Calculated properties

formula  space group  system  method  remark  relative energy E_rel with respect to the site most favoured by r2SCAN (P with 6 Rh and 2 Si neighbours, host Si pushed off its lattice site, no zero-point correction) [eV]
RhSi  Pnma  interstitial P, another low site, P takes a site of Si and pushes that atom out, P next to 6 Rh and 1 Si, host Si displaced off the lattice sites, 0.21 Å from the nearest ideal Si site  PBEsol on rescaled r²SCAN geometries  not checked against measurements; the lowest interstitial has a host atom off its site, which may take a high barrier to reach  0.11